HSE06 on r2SCAN geometries run on amorphous In-Ga-Zn oxide (In:Ga:Zn = 1:1:2), O atom (bonded to 1 In, 1 Ga and 2 Zn; 3.26 Å from the defect) at interstitial H (charge +1; as a hydroxyl; nearest metals Zn at 2.4 Å, Zn at 2.6 Å, Zn at 2.8 Å, Ga at 2.9 Å and In at 3.0 Å) (remark: such values missed their lab check; a learned potential made the glass; includes a lasting rearrangement of the glass) finished: ¹⁷O quadrupolar coupling constant C_Q = 3.16 MHz
ωB97X-D3(BJ) run on gaseous Nb(CH3C(O)O)F4 finished: dipole moment = 3.57 D
r2SCAN-D4//ωB97X-D3(BJ) run on gas-phase SiHCl3 activation by Rh(acac) leading to the oxidative addition product RhH(SiCl3)(acac), acac: acetylacetonate (remark: the same calculation in ωB97M-V missed its lab check on transition metals' reaction enthalpies; a ground state's spin is unsure; the bond is only partly broken in the product) finished: ΔH of reaction at 298 K = -253.2 kJ mol⁻¹
r2SCAN molecular dynamics run on initially bare monoclinic HfO2(-111), after adding 10.7 HF per nm², one impact of a neutral 25 eV Ar atom, incident along the normal, aimed at a point 0.1 Å from the highest Hf atom, on a line that passes 1.08 Å from F 1.5 Å above the top and 1.79 Å from F 0.9 Å above the top, slab at 0 K (remark: one trajectory, not a mean) finished: max. Ar depth relative to the highest host atom (positive below, negative above) = -1.68 Å, nearest approach of the impinging particle to any fluorine atom = 1.72 Å, nearest approach of the impinging particle to any hydrogen atom = 3.16 Å, nearest approach of the impinging particle to any hafnium atom = 1.78 Å
a collision-limit estimate on r2SCAN-D4//PBE0-D3(BJ) run on gas-phase reaction BMe2(SiCl3) → BMe2 + SiCl3 (remark: not checked against measurements) finished: upper limit of log10 k∞ (k∞ in s⁻¹) at 200 °C = -18.2, upper limit of log10 k∞ (k∞ in s⁻¹) at 300 °C = -11.6, upper limit of log10 k∞ (k∞ in s⁻¹) at 400 °C = -7.0
optB88-vdW//rev-vdW-DF2 run on H2* on CsCl-structured RuSi(110), Ru/Si-terminated, precovered with 15.4 F nm⁻², 0.97 nm² cell (remark: the same calculation in rev-vdW-DF2 missed its lab check on clean surfaces; the surface itself rearranges; the layer rearranges into a lower form than its reference; an adsorbed state may be short-lived; the layer has a lower arrangement that the search missed; the search may have missed a lower arrangement of the layer; may include a further rebuilding of the surface; the layer is metastable) finished: energy of adsorption (negative = exothermic) = 0.55 eV, change in adsorption energy relative to the clean surface (positive = weaker binding) = 0.81 eV
r2SCAN with a full core hole run on low-density amorphous structure of InGaZnO4 at 4.75 grams per cubic centimetre, hydroxyl's O at interstitial H (charge +1) (remark: such values missed their lab check; a learned potential made the glass; some sites aren't minima in HSE06; some sites include a lasting rearrangement of the glass) finished: ⟨E_onset⟩ of O K-edge XAS over the 3 sites bound to 2 In and 1 Ga (σ = 0.25 Mb, 1 eV smearing, energy scale set by the measured ZnO peak) = 533.62 eV, photon energy at which the O K-edge absorption cross-section rises to 0.25 Mb (mean of the 3 sites where the absorber is bonded to 3 In, 1 eV broadening, calibrated on the experimental ZnO peak) = 533.39 eV, ⟨E_onset⟩ of O K-edge XAS over the 3 sites bound to 1 In and 1 Ga (σ = 0.25 Mb, 1 eV smearing, energy scale set by the measured ZnO peak) = 533.71 eV, ⟨E_onset⟩ of the O K edge (mean of 4 sites coordinated to 1 In + 1 Ga + 1 Zn, σ_abs = 0.25 Mb, broadening 1 eV, aligned to exp. ZnO peak) = 533.46 eV, ⟨E_onset⟩ of O K-edge XAS over the 7 sites bound to 1 In and 2 Zn (σ = 0.25 Mb, 1 eV smearing, energy scale set by the measured ZnO peak) = 533.36 eV
HSE run on 4H-SiC (space group P63mc), C on Si's site next to C on Si's site, in its lowest form at each charge (remark: not checked against measurements) finished: lowest principal value of the elastic dipole tensor for q = +2, EF = E_VBM (positive = expansive) = -34.0 eV, intermediate principal value of the elastic dipole tensor (positive = expansive) for charge state +2, Fermi level at the VBM = -24.4 eV, highest elastic dipole principal value for the defect with charge +2, Fermi level at the top of the valence band (expansion positive) = -7.5 eV
ωB97M-V/SMD//B3LYP-D4 run on NH3-promoted aqueous-phase hydrolysis of the Zr-O linkage in the Zr(OH)3-OZr(OH)3 cluster representing ZrO2, 3 further explicit waters, etchant at 1 mol/L, hydrolysis (remark: this method missed its lab check; rough, as its top isn't a saddle; the metal has fewer neighbors than in many solids, so may react far more easily than its film; the metal may hold too few waters; ωB97M-V's barriers on metals are below measured ones; forms with a further bridge, which can be much lower, were left out) finished: log₁₀(k_TST/s⁻¹) per bond (25 °C, [etchant] = 1 M) = 4.6
harmonic transition-state theory on r2SCAN+rVV10//rev-vdW-DF2 run on Hf(NH2)F3* → Hf(HF)(NH)F2* on Hf/N-terminated HfN(100) (remark: the same calculation in rev-vdW-DF2 missed its lab check on barriers; probably too high; no saddle, and the path may rise further) finished: log10 of the rate constant of the forward reaction in s⁻¹ at 200 °C = -17.7, log10 of the rate constant of the forward reaction in s⁻¹ at 300 °C = -11.9, log10 of the rate constant of the forward reaction in s⁻¹ at 400 °C = -7.9, decadic logarithm of the backward rate coefficient in s⁻¹ at 300 °C = 10.5
r2SCAN+rVV10 run on 6-atom Rh cluster adsorbed on Si(111) whose top Si atoms each carry one CH3, unreacted with the surface (remark: this method missed its lab check; an atom lies within the surface; may include a change of the surface itself; the lowest form lies wholly beneath the top layer; the flat form isn't level) finished: heaped or upright minus flat-lying energy difference = 0.10 eV
DD-PBE0 + transition-state theory with r2SCAN prefactors run on Cl_O defect in a-In-Ga-Zn-O with a cation ratio of In:Ga:Zn = 1:3:2, mean over sites (remark: a learned potential made the glass; not checked against measurements; a lower hop is often missed; one hop doesn't show how mobile it is) finished: log10 of the lowest-barrier hop rate per second, charge +1, Cl moving to another site, at 100 °C = -6.2, log10 of the lowest-barrier hop rate per second, charge +1, Cl moving to another site, at 250 °C = -0.7, log10 of the lowest-barrier hop rate per second, charge +1, Cl moving to another site, at 400 °C = 2.4